DFT results

crystal & system & method & remark & result \\
\hline
gaseous Al(C2H5)2Cl & 10 Pa in 100 Pa N$_{2}$ & unimolecular rate theory on r2SCAN-D4//PBE0-D3(BJ) & the same calculation in ωB97M-V missed its lab check on main-group rates & log₁₀ of the overall single-step unimolecular decomposition rate (s⁻¹) at 100 °C -4.6; log₁₀ of the overall single-step unimolecular decomposition rate (s⁻¹) at 200 °C -0.9; log₁₀ of the overall single-step unimolecular decomposition rate (s⁻¹) at 300 °C 1.6; log₁₀ of the overall single-step unimolecular decomposition rate (s⁻¹) at 400 °C 3.3; onset temperature of one-step unimolecular decomposition, criterion k$_{tot}$ = 0.01 s⁻¹ 165 °C \\
reaction of surface-bound MoNCl$_{2}$ with one hydrogen adatom that leaves MoNCl and HCl adsorbed on the Mo/N-terminated (001) face of beta-phase Mo$_{2}$N & - & harmonic transition-state theory on optB88-vdW//rev-vdW-DF2 & the same calculation in rev-vdW-DF2 missed its lab check on barriers; probably too high; no saddle, and the path may rise further & 200 °C forward rate constant per site at unit coverages, log10(k/s⁻¹) -10.4; 300 °C forward rate constant per site at unit coverages, log10(k/s⁻¹) -5.9; 400 °C forward rate constant per site at unit coverages, log10(k/s⁻¹) -2.8; base-10 logarithm of the per-site reverse rate constant in s⁻¹ at 300 °C and unit coverages 8.3 \\